When La4Ir2Sn [Cmcm, No. 63] is calculated with DFT (r2SCAN), the bare Drude plasma energy is 2.00 eV, the minimum principal-axis bare plasma energy ħω_p,min is 1.62 eV, the energy of the lowest plasmon mode is 11.74 eV, the absorptance averaged over the solar spectrum in the opaque limit is 48 %, the fraction of daylight transmitted by a 10-nm-thick film is 26 % and the width of the hyperbolic region is 0.00 eV.
We ran DFT (r2SCAN) on Sc2Cu2Bi [P4/mbm, No. 127] and found that its bare Drude plasma energy is 3.10 eV, its minimum principal-axis bare plasma energy ħω_p,min is 2.46 eV, its energy of the lowest plasmon mode is 14.30 eV, its absorptance averaged over the solar spectrum in the opaque limit is 43 %, its fraction of daylight transmitted by a 10-nm-thick film is 19 % and its width of the hyperbolic region is 0.00 eV.
When Sc2Ni6Al [P-3m1] is calculated with DFT (r2SCAN), the bare Drude plasma energy is 3.70 eV, the minimum principal-axis bare plasma energy ħω_p,min is 3.11 eV, the energy of the lowest plasmon mode is 11.76 eV, the localised surface plasmon Q factor (−ε_1/ε_2) for 633 nm light is 0.30, the absorptance averaged over the solar spectrum in the opaque limit is 37 % and the fraction of daylight transmitted by a 10-nm-thick film is 21 %.
We ran DFT (r2SCAN) on Nb2NiPd [P4/mmm, No. 123] and found that its bare Drude plasma energy is 6.13 eV, its minimum principal-axis bare plasma energy ħω_p,min is 5.63 eV, its energy of the lowest plasmon mode is 13.14 eV, its localised surface plasmon Q factor (−ε_1/ε_2) for 633 nm light is 0.57, its absorptance averaged over the solar spectrum in the opaque limit is 33 % and its fraction of daylight transmitted by a 10-nm-thick film is 24 %.
We ran DFT (r2SCAN) on Ti8Ni3Pd [P4/mmm] and found that its bare Drude plasma energy is 4.08 eV, its minimum principal-axis bare plasma energy ħω_p,min is 3.10 eV, its energy of the lowest plasmon mode is 15.20 eV, its localised surface plasmon Q factor (−ε_1/ε_2) for 633 nm light is 0.15, its absorptance averaged over the solar spectrum in the opaque limit is 39 % and its fraction of daylight transmitted by a 10-nm-thick film is 19 %.
When Pd8Sb2Se [C2/m, No. 12] is calculated with DFT (r2SCAN), the bare Drude plasma energy is 3.74 eV, the minimum principal-axis bare plasma energy ħω_p,min is 2.58 eV, the localised surface plasmon Q factor (−ε_1/ε_2) for 633 nm light is 0.15, the absorptance averaged over the solar spectrum in the opaque limit is 42 %, the fraction of daylight transmitted by a 10-nm-thick film is 32 % and the width of the hyperbolic region is 0.00 eV.
We ran DFT (r2SCAN) on HoCuGe [P63mc] and found that its bare Drude plasma energy is 2.09 eV, its minimum principal-axis bare plasma energy ħω_p,min is 1.34 eV, its energy of the lowest plasmon mode is 15.16 eV, its absorptance averaged over the solar spectrum in the opaque limit is 47 %, its fraction of daylight transmitted by a 10-nm-thick film is 19 % and its width of the hyperbolic region is 0.00 eV.
We ran DFT (r2SCAN) on Ba4Rh3C5 [C2/m, No. 12] and found that its bare Drude plasma energy is 1.96 eV, its minimum principal-axis bare plasma energy ħω_p,min is 0.60 eV, its energy of the lowest plasmon mode is 20.25 eV, its absorptance averaged over the solar spectrum in the opaque limit is 61 %, its fraction of daylight transmitted by a 10-nm-thick film is 42 % and its width of the hyperbolic region is 0.37 eV.